Simulation summary

According to DFT (PBEsol), tetragonal ordered Ba0.5Sr0.5MgSi [P4mm] (-1.2% uniaxial strain along [100]) has a density of electronic states g(E) within roughly 0.2 eV on either side of the Fermi level of 0.103 states/eV per atom, a ΔE vs. the undeformed cell of 0.931 meV atom⁻¹ and a stress along the uniaxial loading direction (positive for tension) of -0.935 GPa.
At the DFT (r2SCAN) level, rhombohedral Co3Ni3Sn2 [R3m] shows a density of electronic states g(E) within roughly 0.2 eV on either side of the Fermi level of 0.764 states/eV per atom, a spin polarisation in the vicinity of the Fermi level of -47.46 % and a max. atomic spin moment ms of 2.038 μB.
According to hybrid DFT (HSE06), trigonal Sn2ZrS4Te2 [P-3m1] (at 8 GPa) has a density of electronic states g(E) within roughly 0.2 eV on either side of the Fermi level of 0.201 states/eV per atom.
At the rev-vdW-DF2 level, rhombohedral Hf2VS6 [R-3] (at 1 GPa) (remark: doubtful) shows a density of electronic states g(E) within roughly 0.2 eV on either side of the Fermi level of 0.491 states/eV per atom.
At the v2-sregTM level, hexagonal V2GaGe [P63/mmc] (remark: doubtful) shows a density of electronic states g(E) within roughly 0.2 eV on either side of the Fermi level of 0.875 states/eV per atom.
At the DFT (r2SCAN) level, Ti2Ag5 [I4/mmm] (+1.5% uniaxial strain along [100], other dimensions held) shows a density of electronic states g(E) within roughly 0.2 eV on either side of the Fermi level of 0.415 states/eV per atom, a ΔE vs. the undeformed cell of 1.667 meV atom⁻¹ and a stress along the uniaxial loading direction (positive for tension) of 2.285 GPa.
At the hybrid DFT (HSE06) level, A15 Nb3Al [Pm-3n] (at 4.5 GPa) shows a density of electronic states g(E) within roughly 0.2 eV on either side of the Fermi level of 1.200 states/eV per atom.
At the PBEsol+D3(BJ) level, Zn3Al4Ga [R-3m] shows a density of electronic states g(E) within roughly 0.2 eV on either side of the Fermi level of 0.342 states/eV per atom.
According to optB86b-vdW, monoclinic PdAuAg2In6 [P2] (on the lattice of PdAuAg2Sn6) has a density of electronic states g(E) within roughly 0.2 eV on either side of the Fermi level of 0.410 states/eV per atom.
At the DFT (LDA) level, Cu7Au2 [P-31m] shows a density of electronic states g(E) within roughly 0.2 eV on either side of the Fermi level of 0.274 states/eV per atom.
According to PBEsol+SOC, A15 Nb3Pt has a density of electronic states g(E) within roughly 0.2 eV on either side of the Fermi level of 1.279 states/eV per atom.
At the HISS level, Sc5Cu4Al [P4/mmm] shows a density of electronic states g(E) within roughly 0.2 eV on either side of the Fermi level of 0.488 states/eV per atom.